Computed values

1. TiMoC (titanium molybdenum carbide) (I-4m2, no. 119): PET-OMAD-S (machine-learned potential) (remark: without LO-TO splitting) highest-frequency Γ mode without LO–TO splitting 742 cm-1
2. TaNi2 (I4/mmm): PET-OMAD-S (machine-learned potential) (remark: without LO-TO splitting) highest-frequency Γ mode without LO–TO splitting 248 cm-1